compound & symmetry & theory & calculated band-gap energy [eV] \\
\hline
SrSeO$_{3}$ & #62 & HSE06 & 5.58 \\
LiCu$_{3}$SiSe$_{4}$ & #62 & HSE06 & 1.67 \\
Rb$_{2}$MgBr$_{2}$Cl$_{2}$ & #139 & HSE06 & 5.25 \\
ordered Hf$_{0.5}$Zr$_{0.5}$F$_{4}$ & #5 & HSE06 & 7.31 \\